1. rutile SnO2 [P42/mnm], Tc on Sn's site, net spin 1 μB at charge +2 and 2 μB at charge +1: r2SCAN meta-GGA (remark: such barriers missed their lab check, and real ones can be far lower) classical thermal barrier for electron capture from the 1D configuration-coordinate model, starting charge state +2 0.22 eV, nonradiative electron capture barrier in the Marcus approximation, charge state +2 before capture 0.24 eV, classical barrier to hole trapping by the defect in charge state +1, from configuration-coordinate curves 0.04 eV, Eb (Marcus), hole capture, q = +1 0.04 eV